r2SCAN run on tetragonal ThFeB (I4_1md) finished: magnetic moment per atom = 0.00 μB/atom
r2SCAN run on VMn3B4 (Pm) finished: magnetic moment per atom = 0.81 μB/atom
PBE run on rhombohedral CsScSe2 (R-3m) finished: magnetic moment per atom = 0.00 μB/atom
r²SCANh run on tetragonal CuAlGeSe4 (I-4) finished: magnetic moment per atom = 0.00 μB/atom
PBE run on hexagonal YCo3Rh2 (P6/mmm) finished: magnetic moment per atom = 1.01 μB/atom
r²SCAN+rVV10 run on CsAgCl2 (Amm2) finished: magnetic moment per atom = 0.00 μB/atom
optB86b-vdW run on monoclinic SnP2F2 (Pm) finished: magnetic moment per atom = 0.00 μB/atom
r²SCAN+D4 run on orthorhombic Cl2O·H2O (Imm2) finished: magnetic moment per atom = 0.00 μB/atom
r²SCAN+rVV10 run on tetragonal Cs4SnCl6 (P4/nmm) finished: magnetic moment per atom = 0.00 μB/atom
HSE06 run on EuGe2-type SrGe2 finished: magnetic moment per atom = 0.00 μB/atom
r2SCAN run on ZrAu3 (Pmmn) finished: magnetic moment per atom = 0.00 μB/atom
r²SCAN+rVV10 run on YCrCl6 (R3) finished: magnetic moment per atom = 0.38 μB/atom
HSE06 run on tetragonal ScOF (I-4m2) finished: magnetic moment per atom = 0.00 μB/atom
r2SCAN run on triclinic CsH2P3O9 (P1) finished: magnetic moment per atom = 0.00 μB/atom
r2SCAN run on tetragonal RbZn4SbAs2 (P4mm) finished: magnetic moment per atom = 0.00 μB/atom
r²SCAN+rVV10 run on monoclinic LaNF (C2/m) finished: magnetic moment per atom = 0.00 μB/atom
r²SCANh run on delafossite CuAlO2 (R-3m) finished: magnetic moment per atom = 0.00 μB/atom
r2SCAN run on tetragonal TbMg6Ru (P4/mmm) (remark: 4f moments left out) finished: magnetic moment per atom = 0.00 μB/atom
r2SCAN run on cubic Nb3Ir4Sn4 (P-43m) finished: magnetic moment per atom = 0.00 μB/atom
r2SCAN run on hexagonal Mn3Cu6Ge4 (P6/mmm) finished: magnetic moment per atom = 0.30 μB/atom
optB86b-vdW run on rhombohedral TmBiPo3 (R3m) (remark: 4f moments left out) finished: magnetic moment per atom = 0.00 μB/atom
PBE run on NaZnBi (P4/nmm) finished: magnetic moment per atom = 0.00 μB/atom
r²SCAN+rVV10 run on hexagonal Cr4C2SCl2 (P6_3/mmc) finished: magnetic moment per atom = 0.00 μB/atom
r2SCAN run on Ba2TiSi2O8 (P4bm) finished: magnetic moment per atom = 0.00 μB/atom